Simulation summary

We ran r²SCAN on V<sub>6</sub>CrFe<sub>5</sub> intermetallic in Immm, No. 71 and found that its resistivity–mean free path product along the worst axis is 15.3 ×10⁻¹⁶ Ω m² and its current spin polarisation P is 45 %.

We ran r²SCAN on Sr<sub>2</sub>ScPd<sub>7</sub>P<sub>3</sub> (strontium scandium palladium phosphide) in I-4m2, No. 119 and found that its unscreened Drude plasma energy is 3.06 eV, its smallest principal Drude plasma energy ħω_p is 1.26 eV, its lowest plasmon energy ħω_pl is 13.03 eV, its plasmonic figure of merit −ε′/ε″ at 633 nm is 0.11, its solar energy absorption of an opaque layer is 46 % and its daylight transmission at 10 nm thickness is 32 %.

When K<sub>3</sub>AlSb<sub>2</sub> (potassium aluminum antimonide) in Ibam, No. 72 is calculated with r2SCAN+rVV10, the ΔE(VB1–VB2) is 0.15 eV.

We ran r²SCAN on Zn5Ga2Al4 in C2/m and found that its CIELAB lightness L* is 93, its a* value is 0.00, its CIE b* is 0.00 and its chroma (C*<sub>ab</sub>) is 0.00.